Calculated properties

Calculations on electron-impact dissociative attachment of WCl$_{3}$(NH$_{2}$) gas forming WCl$_{2}$(NH$_{2}$) and Cl⁻ with B2GP-PLYP-D3(BJ)//ωB97X-D3(BJ) (remark: not checked against measurements) yield a thermodynamic threshold energy at 0 K of 0.32 eV.
With B2GP-PLYP-D3(BJ)//ωB97X-D3(BJ), we obtain for the process WCl$_{3}$Br(g) + e⁻ → WCl$_{3}$(g) + Br⁺(g) + 2e⁻ (remark: not checked against measurements) a thermodynamic threshold energy at 0 K of 15.04 eV.
Calculations on the MoCl$_{2}$⁺ + O + 2e⁻ channel in electron ionization of gaseous MoOCl$_{2}$ with CCSD(T)//ωB97X-D3(BJ) (remark: not checked against measurements; some of this molecule's thresholds have a large triples correction) yield a thermodynamic threshold energy at 0 K of 15.41 eV.
With CCSD(T)//ωB97X-D3(BJ), we obtain for the polar dissociation of an isolated SOF$_{2}$ molecule to SOF⁺ and F⁻ by electron impact (remark: not checked against measurements) a thermodynamic threshold energy at 0 K of 10.36 eV.